Simulation summary

At the DFT-PBE level, ordered Hf0.5Ti0.5NbN2 (P2/m, no. 10) ((001) in-plane biaxial strain of +1.5%) shows a calculated band gap of 0.00 eV.
At the MS2 level, InAlPAs (Pmm2) shows an average electron effective mass of 0.30 m₀.
At the RPBE+SOC level, Al3W (I4/mmm, no. 139) shows a density of states within about 0.2 eV of the Fermi energy of 0.699 states/eV per atom and an average vF of 3.545 10⁵ m/s.
According to DFT (r2SCAN), CSi7 (Cm) has a density of states within about 0.2 eV of the Fermi energy of 0.032 states/eV per atom.
According to HSE06@PBE, WMoO6 (Pmn21) (-1% biaxial strain in the (010) plane) has a calculated band gap of 2.83 eV.
At the DFT-PBE level, PtTl4 (Im-3m) (remark: doubtful) shows a density of states within about 0.2 eV of the Fermi energy of 0.652 states/eV per atom.
According to DFT-PBEsol, HfN2V (P-6m2, no. 187) has a lowest ω_opt(Γ) (< 0 if imaginary) of 157.7 cm-1.
According to DFT-PBEsol, BrClInNa (P4mm, no. 99) has a hole effective mass mh* harmonically averaged over directions of 0.861 m₀.
At the GW (G₀W₀@LDA) level, GaBP2 (P3m1) (+1.6% biaxial strain in the (0001) plane) shows a calculated smallest direct gap of 1.625 eV.
At the DFT-PBE level, SnZnSSe (P4/mmm) (on the lattice of PbZnSSe) shows a density of states within about 0.2 eV of the Fermi energy of 0.234 states/eV per atom and an average vF of 7.824 10⁵ m/s.
According to DFT-PBE, La12Co6Pb (Im-3) has a total magnetic moment per atom of 0.00 μB per atom.
At the DFT-PBEsol level, Ge3Si3N8 (R3) (+3% shear strain between [0001] and [11-20]) shows a strain energy of 3.091 meV per atom and a shear stress τ of 3.159 GPa.